Simulation summary

When low-density non-crystalline InGaZnO4 (mass density 5.24 g/cm³) (sample 6, generated by quenching, no defect introduced) is calculated with r2SCAN ΔSCF (remark: such values missed their lab check; a learned potential made the glass), the offset of the average oxygen 1s minus indium 3d binding-energy difference from the crystalline In2O3 value is 0.21 eV, the shift in the mean binding-energy separation (O 1s minus Ga 2p) with respect to crystalline β-Ga2O3 is -0.21 eV and the offset of the average oxygen 1s minus zinc 2p binding-energy difference from the crystalline ZnO value is -0.40 eV.
We ran LAK ΔSCF on r2SCAN geometries on an amorphous oxide with a metal composition of In:Ga:Zn = 2:1:2 (sample 4, generated by quenching, no defect introduced) (remark: such values missed their lab check; a learned potential made the glass) and found that its offset of the average oxygen 1s minus indium 3d binding-energy difference from the crystalline In2O3 value is 0.03 eV, its shift in the mean binding-energy separation (O 1s minus Ga 2p) with respect to crystalline β-Ga2O3 is -0.42 eV and its offset of the average oxygen 1s minus zinc 2p binding-energy difference from the crystalline ZnO value is -0.48 eV.
We ran LAK ΔSCF on r2SCAN geometries on amorphous In-Ga-Zn oxide (In:Ga:Zn = 4:1:1) (defect-free, quenched sample 2) (remark: such values missed their lab check; a learned potential made the glass) and found that its offset of the average oxygen 1s minus indium 3d binding-energy difference from the crystalline In2O3 value is 0.14 eV, its shift in the mean binding-energy separation (O 1s minus Ga 2p) with respect to crystalline β-Ga2O3 is -0.27 eV and its offset of the average oxygen 1s minus zinc 2p binding-energy difference from the crystalline ZnO value is -0.42 eV.
When an amorphous oxide with a metal composition of In:Ga:Zn = 3:2:1 (sample 2, generated by quenching, no defect introduced) is calculated with HSE06 ΔSCF on r2SCAN geometries (remark: such values missed their lab check; a learned potential made the glass), the offset of the average oxygen 1s minus indium 3d binding-energy difference from the crystalline In2O3 value is -0.04 eV, the shift in the mean binding-energy separation (O 1s minus Ga 2p) with respect to crystalline β-Ga2O3 is -0.37 eV and the offset of the average oxygen 1s minus zinc 2p binding-energy difference from the crystalline ZnO value is -0.37 eV.
We ran HSE06 ΔSCF on r2SCAN geometries on amorphous In-Ga-Zn oxide (In:Ga:Zn = 2:2:1) (defect-free, quenched sample 3) (remark: such values missed their lab check; a learned potential made the glass) and found that its offset of the average oxygen 1s minus indium 3d binding-energy difference from the crystalline In2O3 value is 0.01 eV, its shift in the mean binding-energy separation (O 1s minus Ga 2p) with respect to crystalline β-Ga2O3 is -0.42 eV and its offset of the average oxygen 1s minus zinc 2p binding-energy difference from the crystalline ZnO value is -0.38 eV.
We ran HSE06 ΔSCF on r2SCAN geometries on an amorphous oxide with a metal composition of In:Ga:Zn = 2:1:3 (sample 2, generated by quenching, no defect introduced) (remark: such values missed their lab check; a learned potential made the glass) and found that its offset of the average oxygen 1s minus indium 3d binding-energy difference from the crystalline In2O3 value is -0.03 eV, its shift in the mean binding-energy separation (O 1s minus Ga 2p) with respect to crystalline β-Ga2O3 is -0.36 eV and its offset of the average oxygen 1s minus zinc 2p binding-energy difference from the crystalline ZnO value is -0.30 eV.
When an amorphous oxide with a metal composition of In:Ga:Zn = 4:2:3 (sample 3, generated by quenching, no defect introduced) is calculated with LAK ΔSCF on r2SCAN geometries (remark: such values missed their lab check; a learned potential made the glass), the offset of the average oxygen 1s minus indium 3d binding-energy difference from the crystalline In2O3 value is 0.16 eV, the shift in the mean binding-energy separation (O 1s minus Ga 2p) with respect to crystalline β-Ga2O3 is -0.19 eV and the offset of the average oxygen 1s minus zinc 2p binding-energy difference from the crystalline ZnO value is -0.19 eV.
When an amorphous oxide with a metal composition of In:Ga:Zn = 1:3:6 (sample 4, generated by quenching, no defect introduced) is calculated with r2SCAN ΔSCF (remark: such values missed their lab check; a learned potential made the glass), the offset of the average oxygen 1s minus indium 3d binding-energy difference from the crystalline In2O3 value is 0.39 eV, the shift in the mean binding-energy separation (O 1s minus Ga 2p) with respect to crystalline β-Ga2O3 is -0.17 eV and the offset of the average oxygen 1s minus zinc 2p binding-energy difference from the crystalline ZnO value is -0.25 eV.
We ran HSE06 ΔSCF on r2SCAN geometries on amorphous indium gallium oxide with an atomic In:Ga ratio of 1:2 (sample 2, generated by quenching, no defect introduced) (remark: such values missed their lab check; a learned potential made the glass) and found that its offset of the average oxygen 1s minus indium 3d binding-energy difference from the crystalline In2O3 value is 0.18 eV and its shift in the mean binding-energy separation (O 1s minus Ga 2p) with respect to crystalline β-Ga2O3 is -0.23 eV.
When amorphous In-Ga-Zn oxide (In:Ga:Zn = 3:1:2) (defect-free, quenched sample 4) is calculated with HSE06 ΔSCF on r2SCAN geometries (remark: such values missed their lab check; a learned potential made the glass), the offset of the average oxygen 1s minus indium 3d binding-energy difference from the crystalline In2O3 value is 0.02 eV, the shift in the mean binding-energy separation (O 1s minus Ga 2p) with respect to crystalline β-Ga2O3 is -0.30 eV and the offset of the average oxygen 1s minus zinc 2p binding-energy difference from the crystalline ZnO value is -0.38 eV.
When amorphous In-Ga oxide (In:Ga = 3:1) (defect-free, quenched sample 4) is calculated with r2SCAN ΔSCF (remark: such values missed their lab check; a learned potential made the glass), the offset of the average oxygen 1s minus indium 3d binding-energy difference from the crystalline In2O3 value is -0.02 eV and the shift in the mean binding-energy separation (O 1s minus Ga 2p) with respect to crystalline β-Ga2O3 is -0.34 eV.
When an amorphous oxide with a metal composition of In:Ga:Zn = 1:2:1 (sample 2, generated by quenching, no defect introduced) is calculated with HSE06 ΔSCF on r2SCAN geometries (remark: such values missed their lab check; a learned potential made the glass), the offset of the average oxygen 1s minus indium 3d binding-energy difference from the crystalline In2O3 value is 0.04 eV, the shift in the mean binding-energy separation (O 1s minus Ga 2p) with respect to crystalline β-Ga2O3 is -0.27 eV and the offset of the average oxygen 1s minus zinc 2p binding-energy difference from the crystalline ZnO value is -0.32 eV.
When amorphous In-Zn oxide (In:Zn = 1:3) (defect-free) is calculated with LAK ΔSCF on r2SCAN geometries (remark: such values missed their lab check; a learned potential made the glass), the change in the mean binding-energy difference O 1s less In 3d (relative to crystalline In2O3, mean over 4 quenched samples) is -0.01 eV, the change in the mean binding-energy difference O 1s less In 3d (relative to crystalline In2O3, lowest of 4 quenched samples) is -0.04 eV, the change in the mean binding-energy difference O 1s less In 3d (relative to crystalline In2O3, highest of 4 quenched samples) is 0.01 eV, the 1 × standard deviation of the change in the average binding-energy difference, O 1s minus In 3d, over 4 melt-quenched models is 0.02 eV, the change in the mean binding-energy difference O 1s less Zn 2p (relative to crystalline ZnO, mean over 4 quenched samples) is -0.51 eV and the change in the mean binding-energy difference O 1s less Zn 2p (relative to crystalline ZnO, lowest of 4 quenched samples) is -0.60 eV.
We ran r2SCAN ΔSCF on amorphous In-Ga oxide (In:Ga = 1:1) (defect-free) (remark: such values missed their lab check; a learned potential made the glass) and found that its change in the mean binding-energy difference O 1s less In 3d (relative to crystalline In2O3, highest of 4 quenched samples) is 0.10 eV and its 1 × standard deviation of the change in the average binding-energy difference, O 1s minus In 3d, over 4 melt-quenched models is 0.04 eV.
When an amorphous oxide with a metal composition of In:Ga:Zn = 5:1:6 (undefected) is calculated with r2SCAN ΔSCF (remark: such values missed their lab check; a learned potential made the glass), the change in the mean binding-energy difference O 1s less In 3d (relative to crystalline In2O3, highest of 4 quenched samples) is 0.01 eV, the 1 × standard deviation of the change in the average binding-energy difference, O 1s minus In 3d, over 4 melt-quenched models is 0.03 eV, the change in the mean binding-energy difference O 1s less Zn 2p (relative to crystalline ZnO, mean over 4 quenched samples) is -0.46 eV, the change in the mean binding-energy difference O 1s less Zn 2p (relative to crystalline ZnO, lowest of 4 quenched samples) is -0.50 eV, the change in the mean binding-energy difference O 1s less Zn 2p (relative to crystalline ZnO, highest of 4 quenched samples) is -0.36 eV and the 1 × standard deviation of the change in the average binding-energy difference, O 1s minus Zn 2p, over 4 melt-quenched models is 0.07 eV.
When an amorphous oxide with a metal composition of In:Ga:Zn = 5:1:3 (sample 2, generated by quenching, no defect introduced) is calculated with r2SCAN ΔSCF (remark: such values missed their lab check; a learned potential made the glass), the offset of the average oxygen 1s minus indium 3d binding-energy difference from the crystalline In2O3 value is 0.01 eV, the shift in the mean binding-energy separation (O 1s minus Ga 2p) with respect to crystalline β-Ga2O3 is -0.42 eV and the offset of the average oxygen 1s minus zinc 2p binding-energy difference from the crystalline ZnO value is -0.59 eV.
We ran LAK ΔSCF on r2SCAN geometries on an amorphous oxide with a metal composition of In:Ga:Zn = 3:1:1 (undefected) (remark: such values missed their lab check; a learned potential made the glass) and found that its change in the mean binding-energy difference O 1s less In 3d (relative to crystalline In2O3, highest of 4 quenched samples) is 0.04 eV, its 1 × standard deviation of the change in the average binding-energy difference, O 1s minus In 3d, over 4 melt-quenched models is 0.05 eV, its change in the mean binding-energy difference O 1s less Zn 2p (relative to crystalline ZnO, mean over 4 quenched samples) is -0.40 eV, its change in the mean binding-energy difference O 1s less Zn 2p (relative to crystalline ZnO, lowest of 4 quenched samples) is -0.47 eV, its change in the mean binding-energy difference O 1s less Zn 2p (relative to crystalline ZnO, highest of 4 quenched samples) is -0.33 eV and its 1 × standard deviation of the change in the average binding-energy difference, O 1s minus Zn 2p, over 4 melt-quenched models is 0.06 eV.
When amorphous In2O3 (defect-free, quenched sample 4) is calculated with r2SCAN ΔSCF (remark: such values missed their lab check; a learned potential made the glass), the offset of the average oxygen 1s minus indium 3d binding-energy difference from the crystalline In2O3 value is -0.09 eV.
When an amorphous oxide with a metal composition of In:Ga:Zn = 1:1:4 (sample 3, generated by quenching, no defect introduced) is calculated with r2SCAN ΔSCF (remark: such values missed their lab check; a learned potential made the glass), the offset of the average oxygen 1s minus indium 3d binding-energy difference from the crystalline In2O3 value is 0.19 eV, the shift in the mean binding-energy separation (O 1s minus Ga 2p) with respect to crystalline β-Ga2O3 is -0.17 eV and the offset of the average oxygen 1s minus zinc 2p binding-energy difference from the crystalline ZnO value is -0.15 eV.
We ran r2SCAN ΔSCF on an amorphous oxide with a metal composition of In:Ga:Zn = 2:1:1 (sample 4, generated by quenching, no defect introduced) (remark: such values missed their lab check; a learned potential made the glass) and found that its offset of the average oxygen 1s minus indium 3d binding-energy difference from the crystalline In2O3 value is 0.02 eV, its shift in the mean binding-energy separation (O 1s minus Ga 2p) with respect to crystalline β-Ga2O3 is -0.44 eV and its offset of the average oxygen 1s minus zinc 2p binding-energy difference from the crystalline ZnO value is -0.45 eV.
When an amorphous oxide with a metal composition of In:Ga:Zn = 1:1:2 (sample 5, generated by quenching, no defect introduced) is calculated with LAK ΔSCF on r2SCAN geometries (remark: such values missed their lab check; a learned potential made the glass), the offset of the average oxygen 1s minus indium 3d binding-energy difference from the crystalline In2O3 value is 0.22 eV, the shift in the mean binding-energy separation (O 1s minus Ga 2p) with respect to crystalline β-Ga2O3 is -0.22 eV and the offset of the average oxygen 1s minus zinc 2p binding-energy difference from the crystalline ZnO value is -0.33 eV.
We ran HSE06 ΔSCF on r2SCAN geometries on an amorphous oxide with a metal composition of In:Ga:Zn = 10:1:1 (sample 4, generated by quenching, no defect introduced) (remark: such values missed their lab check; a learned potential made the glass) and found that its offset of the average oxygen 1s minus indium 3d binding-energy difference from the crystalline In2O3 value is -0.18 eV, its shift in the mean binding-energy separation (O 1s minus Ga 2p) with respect to crystalline β-Ga2O3 is -0.39 eV and its offset of the average oxygen 1s minus zinc 2p binding-energy difference from the crystalline ZnO value is -0.55 eV.